Simulation summary

PBE gives Cd₂PdPtSc₄Zn₄ (space group Cm, monoclinic) (remark: doubtful: it includes the strain energy of another functional's geometry) an E_mix (ref. Sc₂PtCdZn₂ and Sc₂PdCdZn₂, both Amm2) of 0.390 meV atom⁻¹.